Calculated properties

Task: estimate the PBEsol on r²SCAN+rVV10 geometries result for a slab model of the orthorhombic Pca21 ZrO$_{2}$ (111) surface (free-standing, 5 cation layers) (c-axis polarization, 46 Å² cell, 1 H$_{2}$O added to each surface, 1 H⁺ relocated from the positively poled to the negatively poled surface) (remark: not checked against measurements; sensitive to the arrangement of H).
Answer: vacuum level at the polarization's positive face minus that at its negative face 0.04 eV

Task: estimate the r²SCAN-D4//ωB97X-D3(BJ) result for the gas-phase protolysis CoCp(CO)2 + HCl → CoCl(CO)2 + CpH (remark: the same calculation in ωB97M-V missed its lab check on activation energies).
Answer: activation enthalpy at 298 K (from separated reactants, singlet path) 105.6 kJ/mol

Task: estimate the r²SCAN with HSE06 band edges result for interstitial molybdenum in wurtzite aluminium nitride (remark: a lower state may be missing; less sure for a partly filled d or f shell; an unsure finite-size correction; the host's gap may be too narrow; the guest may have taken a host atom's site).
Answer: transition level above valence band (+4/+3) 0.78 eV and transition level below conduction band (+4/+3) 4.82 eV

Task: estimate the DFT (r2SCAN) result for Bi on Hf's site in HfSiO4 in I41/amd (in its lowest form at each charge) (remark: not checked against measurements).
Answer: transition level above valence band (+1/0) 1.12 eV, pressure coefficient of the transition level's height above the valence band (+1/0) 37 meV/GPa and pressure coefficient of the transition level's depth below the conduction band (+1/0) -12 meV/GPa

Q: What does DFT-PBEsol give for SrTiO$_{3}$ crystallized in a perovskite lattice ((110) film clamped to the lattice of SrVO3, space group Imm2, pseudocubic axes a ≤ b) (remark: not checked against measurements; functionals disagree on whether it's polar; the cell is polar, so this may be a frozen ferroelectric's response; omits the quantum motion that keeps real SrTiO3 non-polar)?
A: The ionic polarization from formal charges is 7.0 μC/cm².

Task: estimate the rev-vdW-DF2//r²SCAN+rVV10 result for the reaction O-H* + Ti(OiPr)4 → O-Ti(OiPr)3* + iPrOH (first ligand exchange) on bixbyite In$_{2}$O$_{3}$(111) with a bridging hydroxyl coverage of 3.4 OH/nm² (periodic surface cell, 1.78 nm²) (remark: not checked against measurements).
Answer: adsorption energy before reaction (negative if bound) -1.77 eV, reaction energy (from the separated reactants to the separated products) -0.99 eV, reaction energy (from the separated reactants to the separated products, at the best site found) -1.32 eV, reaction energy (from the separated reactants to the adsorbed products, before desorption) -2.27 eV and desorption energy of the gaseous product 1.28 eV

Q: What does r²SCAN+rVV10 give for the ligand transfer F* + Al(CH3)3 → CH3* + AlF(CH3)2, which hands CH3 to a top Li atom (originally bonded to 5 F) on (100) facet of LiF (1.18 nm^2 surface supercell) (remark: this method missed its lab check on barriers; a lower path may exist; no saddle was found; the ligand ends on another atom)?
A: The activation barrier (from the adsorbed state) is 2.71 eV.

Q: What does PBEsol (partly with r²SCAN force constants) + T-matrix and Boltzmann transport give for Ge on Sn's site in rutile SnO2 in P42/mnm (neutral, 1e20 defects/cm³, averaged over directions) (remark: the same calculation in r2SCAN missed its lab check)?
A: The lattice thermal conductivity at 300 K (with only the defect's mass change) is 36.2 W/(m K) and the lattice thermal conductivity at 300 K (with only the defect's force-constant change) is 36.1 W/(m K).

Task: estimate the DFT (r2SCAN) result for interfacial S in the Ir(111)/bcc-Ta(110) coincidence-lattice supercell (solute coverage 1 atom per 0.77 nm², 6:5 coincidence cell, 19.5° rotation, Ta strained 0.8% and -1.3%) (remark: not checked against measurements; an idealized interface, with no sites tried inside the Ta).
Answer: segregation energy from a substitutional site in bulk Ir (negative if bound) (most stable site) -1.58 eV

Task: estimate the PBE0-D3(BJ) result for gaseous In(vinyl)Cl2.
Answer: In-C distance (centre to ligand) 2.108 Å, In-Cl distance (centre to ligand) 2.317 Å, intrinsic atomic orbital charge on the central In 0.99 e and Bader charge on the central In 1.48 e

Q: What does DFT (LDA) give for vacancy-compensated Ca-doped Pca2₁ HfO$_{2}$, Ca on 3.12% of cation sites and vacancies on 1.56% of O sites ((111)-oriented film at +3% epitaxial strain, biaxial, one Hf$_{31}$CaO$_{63}$ special quasirandom structure, uniform switching through the Pbcm phase, oxygen ions passing through the cation planes) (remark: the same calculation in r2SCAN+rVV10 missed its lab check; real films switch at far lower fields)?
A: The intrinsic coercive field from the path's steepest slope (forward) is 20.4 MV/cm and the intrinsic coercive field from the path's steepest slope (backward) is 19.8 MV/cm.

Task: estimate the r²SCAN-D4//ωB97X-D3(BJ) result for gaseous BMe(PH3) (name: methyl(phosphine)boron) (remark: not checked against measurements; a ground state's spin is unsure; a structure keeps a stray imaginary mode).
Answer: adiabatic ionization energy (the cation is rearranged) 5.99 eV

Task: estimate the rev-vdW-DF2 result for an overlayer of CHC on the Mo/N-terminated (001) surface of β-Mo$_{2}$N (cell cross-section 1.08 nm^2) (remark: the surface itself rearranges; a forced packing, past saturation).
Answer: work function (13.0 per nm²) 3.84 eV and mean Bader charge per adsorbate (13.0 per nm²) -0.60 e

Task: estimate the hybrid DFT (HSE06) result for a vacancy of As next to a vacancy of Ga in zinc-blende GaAs in F-43m (in its lowest form at each charge).
Answer: lowest principal value of the elastic dipole (positive if it expands the crystal) (charge 0) -2.4 eV, middle principal value of the elastic dipole (positive if it expands the crystal) (charge 0) 1.8 eV and highest principal value of the elastic dipole (positive if it expands the crystal) (charge 0) 1.8 eV

Q: What does rev-vdW-DF2 give for solid Ru(C12H21O)(C5Me5) (C12H21O has SMILES C=C(C=C([O-])C(C)(C)C)C(C)(C)C) (molecules packed in space group P212121, Z(primitive) = 4)?
A: The mean Ru-O bond length is 2.164 Å, the mean Ru-C bond length is 2.204 Å, the shortest intermolecular H-H contact is 2.03 Å, the shortest intermolecular C-H contact is 2.71 Å and the shortest intermolecular C-C contact is 3.44 Å.

Task: estimate the r²SCAN on r²SCAN+rVV10 geometries result for F in place of O at the 180° domain wall on (010) in polar orthorhombic (Pca21) Hf0.5Zr0.5O2 (with the tetragonal pattern reversed and the polar layers in register, which is locally Pbca, cations ordered in planes that alternate along c, charge +1, defect at (0.25, 0.75, 0.25) of the non-polar parent's cell, 3-fold O site, one defect per 53 Å² of wall, wall moving with oxygen crossing the cation plane) (remark: not checked against measurements; uncorrected for its images' field, which can attract the wall).
Answer: barrier for the wall to step through the defect (easier direction) 0.800 eV, barrier for the wall to step through the defect (harder direction) 0.877 eV, highest overall climb for the wall to pass the defect (easier direction) 0.888 eV and highest overall climb for the wall to pass the defect (harder direction) 0.892 eV

Task: estimate the r²SCAN+rVV10 result for a 3-atom manganese nucleus on the surface of monolayer MoS$_{2}$ (energetically preferred 3D or upright adsorption geometry).
Answer: shortest Mn-Mn distance within the cluster 2.60 Å, shortest distance to a surface S atom 2.26 Å, net Bader charge on the cluster 1.47 e, net Hirshfeld spin moment on the cluster 3.6 μB and adhesion energy against the free cluster frozen in this shape (positive if bound) 3.03 eV

Q: What does B2GP-PLYP-D3(BJ)//ωB97X-D3(BJ) give for the gas-phase dissociative ionization e⁻ + PH2(OEt) → PH2⁺ + OEt + 2 e⁻ (remark: not checked against measurements; a structure keeps a stray imaginary mode)?
A: The thermochemical threshold energy at 0 K is 13.14 eV.

Q: What does HSE06 on r²SCAN geometries give for an O atom (bonded to 2 In and 2 Ga; to 2 In and 1 Ga without the defect; 3.55 Å from the defect) at interstitial H (charge +1; as a hydroxyl; nearest metals Ga at 2.5 Å, In at 2.7 Å, In at 2.8 Å, Ga at 3.1 Å and In at 3.1 Å) in InGaZnO$_{4}$ in the amorphous state (remark: such values missed their lab check; a learned potential made the glass)?
A: The quadrupole coupling C_Q of ¹⁷O is 4.08 MHz.

Q: What does DFT (r2SCAN) give for Ga at the Σ5 (210)[001] symmetric tilt grain boundary in fcc Al (most stable site, one solute atom per 0.89 nm²)?
A: The shortest Ga-Al distance from the solute is 2.51 Å and the Voronoi volume of the Ga solute is 17.0 Å³.

Q: What does r²SCAN+rVV10 give for the reaction SiCl2* → SiCl* + Cl* (decomposition of an adsorbed fragment; the group's Cl moves to a surface Si atom that is bonded to its site) bridging neighbouring atoms of two dimers in one row (Si and Si) on (001)-(2×1) surface of Si, clean away from the reaction site (periodic surface cell, 2.36 nm²) (remark: the saddle covers only part of the step)?
A: The zero-point correction to the activation barrier is -0.02 eV.

Q: What does rev-vdW-DF2 on r²SCAN+rVV10 geometries give for one Ni atom on a free-standing octahedral (1T) PtSe$_{2}$ monolayer missing one Se atom from its upper face (remark: not checked against measurements; this method shows no barrier at that structure)?
A: The barrier to pass through the sheet from where it lands (from below) is -0.03 eV.

Task: estimate the rev-vdW-DF2 result for Ru(tmm)(CO)3 adsorbed on Ru(0001) precovered with 3.1 tmm per nm² (1.59 nm² cell, tmm: trimethylenemethane).
Answer: longest Ru-C bond length within the adsorbate 2.26 Å, longest C-C bond length within the adsorbate 1.44 Å and C-O bond length within the adsorbate 1.15 Å

Task: estimate the r²SCAN+rVV10 result for the reaction Hf(NMe2)4 → C8H23HfN4* + H* (by C-H scission; Hf(NMe2)4 = tetrakis(dimethylamido)hafnium) at a full inhibitor layer of p-toluidine (bound by toluidine → C7H8N* + ½ H2; 2.0 per nm²), less one molecule per cell, on bare W(110) surface (simulation cell cross-section 1.48 nm²) (remark: not checked against measurements).
Answer: transition-state energy (relative to the separated reactants) -0.80 eV, activation barrier (from the adsorbed state) 0.36 eV, shift of the transition-state energy by the inhibitor (inhibited less uninhibited surface, each at its best site) 2.82 eV and reaction energy (from the separated reactants to the adsorbed products) -2.25 eV